Calculated properties

At the DFT-r2SCAN level, the As$_\text{Si}$–N$_\text{i}$ complex in 4H-SiC (4H phase, q = 0, Si lattice site with 4 Si–C distances of 1.89–1.90 Å) shows a QTAIM charge of a single Si atom 2.8 Å away from the defect centre of 2.75 e, a QTAIM charge of a single C atom 2.8 Å away from the defect centre of -2.28 e, a QTAIM charge of a single C atom 3.0 Å away from the defect centre of -2.71 e, a QTAIM charge of a single C atom 3.1 Å away from the defect centre of -2.72 e, a QTAIM charge of a single C atom 3.2 Å away from the defect centre of -2.75 e and a QTAIM charge of a single C atom 3.4 Å away from the defect centre of -2.74 e.

At the r2SCAN on r2SCAN+rVV10 geometries level, a surface Si atom (bonded to 3 O, and to N of the adsorbate; 1.0 Å below the adsorbate-free surface's top heavy atom) beside reacted trisilylamine (split into H6NSi2 (on Si) and SiH3 (on O)) on dried amorphous SiO2, with strained, exposed Si and 1.4 free OH per nm² (coverage 0.69 per nm²) (remark: one small patch, and a learned potential made the glass; the surface is metastable, as it has a lower form; other products may be lower) shows a Bader effective charge of silicon in the ground state of 3.19 e and a q$_{Bader}$(Si) with the core hole (hole charge included) of 3.36 e.

At the DFT-r2SCAN level, Si$_\text{W}$ in cubic W (Im-3m, No. 229) shows a Si Bader charge of -0.40 e, a local magnetic moment on Si of 0.0 μB, a defect relaxation volume of -3.3 Å3 and a minimum Si-W distance of 2.75 Å.

According to DFT-r2SCAN, the Si$_\text{Hf}$–Si$_\text{Hf}$ complex in monoclinic HfO$_2$ (P2$_1$/c, No. 14) (charge 0, atom: Si with 4 O at 1.65 to 1.72 Å, part of the defect) has a ground-state partial charge on silicon from Bader analysis of 3.16 e.

According to r2SCAN on r2SCAN+rVV10 geometries, a Si atom (in C6H18N3Si; bonded to 3 N, and to Ru of the surface) of reacted SiH(NMe2)3 (split into C6H18N3Si (on Ru) and H (on Ru)) on adsorbate-free Ru(0001) (surface coverage 0.99 nm⁻²) (remark: other products may be lower) has a Bader effective charge of silicon in the ground state of 2.31 e, a q$_{Bader}$(Si) with the core hole (hole charge included) of 1.82 e and an increase in the adsorbate's Bader electron population with the core hole (an overestimate of the charge transfer) of 1.08.

According to r2SCAN on r2SCAN+rVV10 geometries, a surface Si atom (bonded to 3 Si, and to Se of the adsorbate; 0.3 Å below the adsorbate-free surface's top heavy atom) beside reacted H2Se (split into HSe (on Si) and H (on Si)) on bare Si(100), with buckled dimers (p(2×2)) (coverage 0.85 per nm²) (remark: other products may be lower) has a Bader effective charge of silicon in the ground state of 0.50 e and a q$_{Bader}$(Si) with the core hole (hole charge included) of -0.85 e.

At the r2SCAN on r2SCAN+rVV10 geometries level, a Si atom (bonded to O and 3 C) of intact adsorbed SiMe3(OEt) on amorphous Al2O3 with 7.2 OH per nm² (coverage 0.90 per nm²) (remark: one small patch, and a learned potential made the glass; the surface is metastable, as it has a lower form) shows a Bader effective charge of silicon in the ground state of 2.88 e, a q$_{Bader}$(Si) with the core hole (hole charge included) of 2.10 e and an increase in the adsorbate's Bader electron population with the core hole (an overestimate of the charge transfer) of 0.08.

At the r2SCAN on r2SCAN+rVV10 geometries level, a surface Si atom (bonded to 2 Si and 4 Ti, and to C of the adsorbate; level with the adsorbate-free surface's top heavy atom) beside intact adsorbed HCOOH on clean (001) face of TiSi$_2$ in the C54 structure (surface coverage 0.64 nm⁻²) (remark: the thin slab distorts; the surface is metastable, as it has a lower form) shows a Bader effective charge of silicon in the ground state of 0.13 e and a q$_{Bader}$(Si) with the core hole (hole charge included) of -0.57 e.

At the DFT-r2SCAN level, the N$_\text{O}$–Vac$_\text{O}$ complex in sinoite (Si$_2$N$_2$O) (charge -1, atom: Si with 4 N at 1.62 to 1.77 Å, 1.6 Å from the defect) shows a ground-state partial charge on silicon from Bader analysis of 3.08 e and a change in Si Bader charge relative to the perfect crystal of -0.05 e.

According to r2SCAN on r2SCAN+rVV10 geometries, a surface Si atom (bonded to H, Si and Ge, and to Br of the adsorbate; level with the adsorbate-free surface's top heavy atom) beside reacted Br2 (split into Br (on Ge) and Br (on Si)) on Si$_{0.5}$Ge$_{0.5}$(100)-(2×1) slab whose dimer atoms each carry one H (surface coverage 0.82 nm⁻²) (remark: one random arrangement of the alloy; other products may be lower) has a Bader effective charge of silicon in the ground state of 1.31 e and a q$_{Bader}$(Si) with the core hole (hole charge included) of 0.21 e.

According to r2SCAN on r2SCAN+rVV10 geometries, a surface Si atom (bonded to 4 Ni and Si, and to C of the adsorbate; 0.2 Å above the adsorbate-free surface's top heavy atom) beside reacted ZnMe2 (split into CH3Zn (on Ni and Si) and CH3 (on Si)) on bare NiSi(010), in the setting Pnma, whose b is the shortest axis (coverage 0.89 per nm²) (remark: the thin slab distorts; the surface is metastable, as it has a lower form; other products may be lower) has a Bader effective charge of silicon in the ground state of 0.94 e and a q$_{Bader}$(Si) with the core hole (hole charge included) of 0.03 e.

According to DFT-r2SCAN, C on Si's site next to O on N's site in beta-Si3N4 (P63/m) (charge +1, on the N site with 3 Si at 1.73 Å) has an average Bader charge of 2 Si atoms 3.5 Å from the defect center of 3.07 e, an average Bader charge of 2 N atoms 3.7 Å from the defect center of -2.31 e and a QTAIM charge of a single N atom 3.9 Å away from the defect centre of -2.32 e.

At the DFT-r2SCAN level, Si on Ge's site next to a vacancy of O in rutile GeO2 (P42/mnm) (charge +2, atom: Si with 5 O at 1.65 to 1.76 Å, part of the defect) shows a ground-state partial charge on silicon from Bader analysis of 3.22 e.

At the r2SCAN on r2SCAN+rVV10 geometries level, a Si atom (bonded to 4 F, and to O of the surface) of intact adsorbed SiF4 on a-InGaZnO$_4$ with OH coverage of 6.9 nm⁻² (surface coverage 0.86 nm⁻²) (remark: one small patch, and a learned potential made the glass; the surface is metastable, as it has a lower form; a bond of the surface opens) shows a Bader effective charge of silicon in the ground state of 3.26 e, a q$_{Bader}$(Si) with the core hole (hole charge included) of 3.51 e and an increase in the adsorbate's Bader electron population with the core hole (an overestimate of the charge transfer) of 0.31.

According to DFT-r2SCAN, N on O's site next to Si on Zn's site in wurtzite ZnO (P63mc) (charge +1, atom: Si with 1 N at 1.69 Å and 3 O at 1.69 Å, part of the defect) has a ground-state partial charge on silicon from Bader analysis of 3.14 e.

At the r2SCAN on r2SCAN+rVV10 geometries level, a surface Si atom (bonded to 3 Co and 2 Si, and to Cl of the adsorbate; level with the adsorbate-free surface's top heavy atom) beside reacted Cl2 (split into 2 × Cl (on Co and Si)) on bare CoSi2(111), ending in a Si-Co-Si trilayer (coverage 0.91 per nm²) (remark: other products may be lower) shows a Bader effective charge of silicon in the ground state of 0.94 e and a q$_{Bader}$(Si) with the core hole (hole charge included) of 0.01 e.